Calculated properties

crystal & symmetry & method & result \\
\hline
rubidium copper scandium telluride RbCuScTe₃ & Cmcm & r²SCAN+rVV10 & nearest-neighbour Cu–Te distance 2.57 Å; nearest-neighbour Sc–Te distance 2.91 Å; nearest-neighbour Rb–Te distance 3.64 Å \\
intermetallic CaRhPd₂In₄ & R3̄m & r2SCAN & lightness in the CIE L*a*b* color space 78; colour parameter a* 2; yellowness (b*) 14; colour coordinate C* (CIELAB) 14 \\
YTiC2 & P63/mmc & r2SCAN & σ_abs/V for a small spherical nanoparticle in water at λ = 400–700 nm 14 μm²/μm³; σ_abs/V for a small spherical nanoparticle in water at λ = 700–1350 nm 9.5 μm²/μm³ \\
C₆H₄Ag₂N₄ & P2₁/c & r²SCAN+rVV10 & me* 1.70 m_0 \\